Calculated properties

orthorhombic Ce5P4S (space group Immm, #71) was studied in DFT (PBEsol), where its bulk modulus equals 82 GPa.